DFT results

ordered Sb2Se1.5Te1.5, two-dimensional (2D) nanosheet by GGA-PBE -> unit-cell edge length a 4.192 Å, lattice parameter b 7.259 Å, ⟨dNN⟩ 2.912 Å, vertical distance between the top and bottom atoms 7.281 Å, shortest center-to-vertex distance in the Sb coordination polyhedron 2.810 Å, longest Sb bond length in the first coordination shell 3.156 Å